First-principles data

According to harmonic transition-state theory on r²SCAN+rVV10//rev-vdW-DF2, the reaction Ni(CO)2* → Ni(CO)* + CO* on Al/Ni-terminated NiAl(110) (remark: the same calculation in rev-vdW-DF2 missed its lab check on barriers) has a log10 of the forward rate coefficient in s⁻¹ at 200 °C of 7.0, a log10 of the forward rate coefficient in s⁻¹ at 300 °C of 8.0, a log10 of the forward rate coefficient in s⁻¹ at 400 °C of 8.8 and a log10 of the backward rate constant in site⁻¹ s⁻¹ at 300 °C and unit coverages of 11.0.

At the ωB97M-V//r²SCAN+rVV10 with a CCSD(T) cluster correction level, the reaction O-BCl2* + NH3 → O-BCl(NH2)* + HCl (co-reactant's ligand exchange; following O-H* + BCl3 → O-BCl2* + HCl; the grafted B is bonded to one O of the surface) on alpha-cristobalite SiO2 (101) surface, single silanol coverage 4.9 /nm² (in-plane supercell area 1.63 nm²) (remark: r2SCAN+rVV10 missed its lab check on barriers; other bonds change too) shows an overall activation energy, largest rise from any state to a later one, with desorption included of 1.13 eV.

According to RPBE, the Al adatom on Al/Cu-terminated θ-CuAl2(101) (lowest-energy displacement pattern found for the top atoms in the termination's own unit cell) (remark: not checked against measurements; this form of the face wouldn't be stable in equilibrium) has an E_f,eff (300 °C, stoichiometric bulk reference) of 0.53 eV.

At the r²SCAN level, Mn in hcp Ru at the symmetric tilt grain boundary with boundary plane (10-11) and rotation axis [1-210] (0.66 nm² per solute atom) (remark: this method missed its lab check) shows a minimum segregation energy over all sites, relative to a substitutional site in bulk Ru (negative if bound) of -0.24 eV.

At the PBEsol level, wurtzite GaN with Sc on 41.7% of the cation sites, with the dopants filling adjacent basal planes in turn (stress-free, Ga28Sc20N48 cell, single domain) (remark: the same calculation in r2SCAN+rVV10 missed its lab check) shows a d33 piezoelectric coefficient of 7.2 pm/V, a d31 piezoelectric coefficient of -3.1 pm/V, a d15 piezoelectric coefficient of -5.7 pm/V and an effective d33,f of a film clamped by its substrate, along c of 4.36 pm/V.

At the LC-ωPBE-D3(BJ)/SMD//B3LYP-D4 level, aqueous H2O2 oxidation, with NH3 participating, of the Ge–Si bond in a cluster mimicking SiGe (Ge(SiH3)(OH)2-SiH3) (1 mol dm⁻³ preassociated etchant, 3 further water molecules treated explicitly, oxidation in more than one elementary step) (remark: this method missed its lab check) shows a Gibbs energy ΔG of the post-reactive complex relative to the reactants at infinite separation (25 °C) of -423.1 kJ mol⁻¹.

According to transition-state theory on HSE06-D3(BJ)//r²SCAN+rVV10, the reaction Ru(tmm)(CO)3 → Ru(tmm)(CO)2* + CO (Ru(tmm)(CO)3 = tricarbonyl(trimethylenemethane)ruthenium) at a full inhibitor layer of acetylacetone (enol) (bound by Hacac + OH* → C5H7O2* + H2O; 3.1 per nm²), less one molecule per cell, on non-crystalline Ta2O5 with 4.7 surface OH groups per square nanometer (10 Pa gas pressure, 1.27 nm² cell) (remark: not checked against measurements; an unconfirmed saddle; one patch of a glass that a learned potential made; the slab has a lower form; with estimated vibrations) has an Ea(from adsorbed state, 250 °C) in the Arrhenius rate law of 1.65 eV, a log10 of the rate constant from the adsorbed state in s⁻¹ at 250 °C of -1.7, a log10(k_rev/s⁻¹) at 250 °C of 10.6 and a log10 of the reaction probability at 250 °C of -11.2.

According to r²SCAN, an O atom (bonded to 2 Ga and 1 Zn; 3.03 Å from the defect) at an O vacancy (charge +2; the missing O was bonded to 2 Ga and 1 Zn; nearest metals Zn at 2.6 Å, Ga at 3.0 Å, Zn at 3.1 Å, Ga at 3.1 Å and In at 3.1 Å) in amorphous mixed oxide of indium, gallium and zinc in the atomic proportions 1:1:4 (remark: not checked against measurements; a learned potential made the glass; includes a lasting rearrangement of the glass; without the cell's charged background, about 0.2 eV higher per unit of positive charge; with the core hole its sign may differ) has an initial-state oxygen 1s core-electron binding energy minus its mean value in the film without defects of 0.36 eV and an initial-state oxygen 1s core-electron binding energy minus that of the same atom without the defect of 0.13 eV.

According to PBEsol, diffusion of the interstitial N along the Σ3 (111)[1-10] symmetric tilt grain boundary in CsCl-type RhAl (remark: not checked against measurements) has a defect segregation energy, E_seg, from the RhAl bulk to the boundary (negative for attraction) of -1.27 eV.

According to scalar-relativistic r²SCAN, the isolated neutral Cl–As diatomic system (lowest-lying state found, taken as positive with the positive pole at As) has a dipole moment at a separation of 0.2 Å of -0.50 D, a dipole moment at a separation of 0.25 Å of -1.58 D, a dipole moment at a separation of 0.3 Å of -3.34 D, a dipole moment at a separation of 0.35 Å of -4.21 D, a dipole moment at a separation of 0.4 Å of -3.44 D and a dipole moment at a separation of 0.45 Å of -1.92 D.

According to HSE06, a vacancy of O in monoclinic HfO2 (P21/c) (on the O site with 4 Hf neighbours at a mean 2.20 Å, net spin 0 μB at charge 0 and 1 μB at charge -1) (remark: from an extrapolated curve; such values missed their lab check) has an E_rel (q = -1, from the q = 0 geometry) of 0.71 eV and a Huang–Rhys factor in charge state -1, starting from the geometry of charge state 0 of 19.

At the CCSD(T)//ωB97X-D3(BJ) level, the gas-phase dissociative ionization e⁻ + Hf(OMe) → Hf⁺ + OCH3 + 2 e⁻ (remark: not checked against measurements; an atom's spin-orbit lowering may be too small) shows a 0 K thermochemical limit for the reaction of 11.76 eV.

According to r²SCAN ΔSCF on r²SCAN+rVV10 geometries, an F atom (bonded to C; one of 3 alike) of intact adsorbed CF4 on bare α-Al2O3 (0001) substrate (adsorbed at a surface density of 0.73 × 10¹⁴ per cm²) (remark: its lab check passed, but had no case like this) has a binding energy Eb of the fluorine 1s level with respect to the vacuum level of the surface without adsorbates (calibrated to one measured line) of 695.33 eV.

According to transition-state theory on optB88-vdW//r²SCAN+rVV10, chlorotrimethylsilane adsorbed on pristine W(110) (10 Pa gas pressure, 1.13 nm² cell) (remark: not checked against measurements) has a log10 of the fractional coverage of physisorbed or chemisorbed intact molecules in equilibrium with the gas at 250 °C, not counting reactions of -5.4.

At the LDA on r²SCAN+rVV10 geometries level, an isolated slab with 2 metal-atom layers built from bulk non-polar Pbcn ZrO2 in the (111) orientation (hkl relative to a 5.0 Å × 5.6 Å × 5.2 Å cell, unpassivated) (remark: not checked against measurements; the Pbcn crystal isn't quite a minimum; it may have no barrier to the lower form; only metastable) shows a specific surface energy (mean of both faces) of 1.42 J/m2, a total energy relative to the bulk m-phase (P21/c) of 1265.0 meV per cation and an absolute difference in E_vac between the top and bottom surfaces of 0.00 eV.

At the PBE0-D3(BJ) on r²SCAN+rVV10 geometries level, the reaction Si-O + HBr → Si-Br + H-O of one molecule with one Si-O bond in porous OSG (SiCOH) with CH3/Si = 2/3 (Si27C18O45H54 cell) (at one 1.63 Å bond selected for a low product energy, attacked Si coordinated by 3 O and 1 C, leaving O by 2 Si, Si–O–Si angle 151°) (remark: the glass is a bond-switching model) shows a computed Γ-point band gap of the cell before the molecule is introduced of 7.77 eV, a computed Γ-point band gap of the supercell in the pre-reaction complex of 7.53 eV, a computed band gap Eg at Γ for the transition structure of 6.58 eV and a computed zone-center band gap of the reacted supercell of 7.59 eV.

At the r²SCAN level, a Zn atom (bonded to 4 O; 3.98 Å from the defect) at interstitial H (charge -1; as H on metal; nearest metals Zn at 1.7 Å, Zn at 1.8 Å, Zn at 2.5 Å, Zn at 2.6 Å and Zn at 3.0 Å) in amorphous In-Zn oxide (In:Zn = 1:3) (remark: not checked against measurements; a learned potential made the glass; usually not the lowest form at this charge; includes a lasting rearrangement of the glass; without the cell's charged background, about 0.2 eV higher per unit of positive charge; with the core hole its sign may differ) shows an initial-state zinc 1s core-electron binding energy minus its mean value in the film without defects of -0.16 eV and an initial-state zinc 1s core-electron binding energy minus that of the same atom without the defect of -0.26 eV.

At the B2GP-PLYP-D3(BJ)//ωB97X-D3(BJ) level, the gas-phase dissociative electron attachment e⁻ + C2F5CH=CH2 → CH2CHCF2 + CF3⁻ (parent molecule: 3,3,4,4,4-pentafluoro-1-butene) (remark: not checked against measurements) shows a 0 K thermochemical limit for the reaction of 1.85 eV.

At the PBEsol level, the surface step with line direction [3-31] on the (110) plane of tungsten disilicide (WSi2) (C11b structure, unreconstructed, one layer high, from the vicinal (3 2 -3) surface with terraces 5.7 Å wide, for the W atom with 6 neighbours within 3.13 Å) shows an outward relaxation perpendicular to the vicinal surface relative to the bulk-terminated position of -0.15 Å, a mean bond-length relaxation (d − d_bulk)/d_bulk of -3.8 % and a centroid of the occupied d-projected DOS with respect to EF of -2.27 eV.

According to rev-vdW-DF2//PBE0-D3(BJ), the gas-phase reaction NiCp2 → NiCp + Cp (remark: not checked against measurements) has an enthalpy change for the reaction at 298 K of 348.3 kJ mol⁻¹.

At the r²SCAN level, an O atom (bonded to 2 In and 1 Ga; 3.28 Å from the defect) at an O vacancy (charge +2; the missing O was bonded to 2 In and 1 Zn; nearest metals Zn at 2.4 Å, Zn at 2.8 Å, In at 2.9 Å, Ga at 3.9 Å and Zn at 4.0 Å) in low-density non-crystalline InGaZnO4 (mass density 4.75 g/cm³) (remark: such values missed their lab check; a learned potential made the glass; includes a lasting rearrangement of the glass) shows a ¹⁷O QCC (C_Q) of 5.76 MHz and a quadrupole asymmetry parameter η of 0.42.

At the binary-encounter-Bethe (BEB) theory on Hartree-Fock orbitals with an ωB97M-V threshold level, gaseous HfCpMe3 (name: (cyclopentadienyl)trimethylhafnium) (remark: not checked against measurements; Hartree-Fock's electronic state may differ from DFT's) shows a total electron-impact ionization cross section at 70 eV of 24.1 Å², a total electron-impact ionization cross section at 100 eV of 23.3 Å², a total electron-impact ionization cross section at 200 eV of 18.3 Å², a total electron-impact ionization cross section at 500 eV of 10.7 Å² and a total electron-impact ionization cross section at 1000 eV of 6.46 Å².

At the HSE06 level, an O–H defect pair (O_N–H_i) in wurtzite aluminum nitride (P63mc, No. 186) (charge state +1, total spin 1/2, point group approx. Cs) (remark: this charge is never the stable one) shows a total spin population on the Al atoms of 0.07 electrons, a total spin population on the H atoms of 0.53 electrons, a total spin population on the N atoms of 0.38 electrons and a total spin population on the O atoms of 0.03 electrons.

According to LDA, Be-doped rock-salt MgO (6 Be replacing Mg in 16 formula units) (single quasirandom atomic arrangement, relaxed to σij = 0) (remark: not checked against measurements; the rock-salt cell is probably only metastable; the rock-salt cell is far from its ideal form) has an E − [0.625 E(rs-MgO) + 0.375 E(wz-BeO)] of 427.0 meV per formula unit.